Calculations on Co2 Sn1 U1 (No. 225) with r2SCAN yield a largest atom-resolved magnetic moment of 2.09 Bohr magnetons, a magnetization of 0.08 T, an abs(P(E_F)) of 80 % and a FM stabilisation energy against the most favourable competing order of -79.7 meV per magnetic atom.